Simulation summary

Task: estimate the DFT-LDA result for AuSn (space group No. 156).
Answer: electronic DOS in a window of about ±0.4 eV centered on the Fermi energy 0.409 states/eV per atom

Q: What does WC give for MnPtSb (space group No. 215) (remark: doubtful)?
A: The electronic DOS in a window of about ±0.4 eV centered on the Fermi energy is 0.591 states/eV per atom.

Q: What does DFT (r2SCAN) give for Sn2Re2S7Se (space group No. 156)?
A: The electronic DOS in a window of about ±0.4 eV centered on the Fermi energy is 0.309 states/eV per atom.

Task: estimate the DFT (PBEsol) result for HfZrTi2Se8 (space group No. 25) (remark: doubtful: the average over energy may be far from the value at the Fermi level itself, and can even change the other way).
Answer: electronic DOS in a window of about ±0.4 eV centered on the Fermi energy 0.344 states/eV per atom

Q: What does DFT (PBEsol) give for RhIr3O8 (space group No. 65)?
A: The electronic DOS in a window of about ±0.4 eV centered on the Fermi energy is 0.479 states/eV per atom.

Task: estimate the DFT (r2SCAN) result for AgAlTe2O8 (space group P2/c).
Answer: electronic DOS in a window of about ±0.4 eV centered on the Fermi energy 0.162 states/eV per atom

Task: estimate the rev-vdW-DF2 result for Sn4S3Se4Te (space group No. 156) (-3% uniaxial strain along [0001]).
Answer: electronic DOS in a window of about ±0.4 eV centered on the Fermi energy 0.192 states/eV per atom, strain energy per atom 2.220 meV per atom and longitudinal stress in uniaxial tension (+) or compression (−) -0.938 GPa

Q: What does DFT (PBE) give for WTa3O8 (space group Cmmm) (+2% biaxial strain in the (001) plane)?
A: The electronic DOS in a window of about ±0.4 eV centered on the Fermi energy is 0.426 states/eV per atom, the strain energy per atom is 13.44 meV per atom and the average in-plane stress (σ_xx + σ_yy)/2 (tensile > 0) is 9.499 GPa.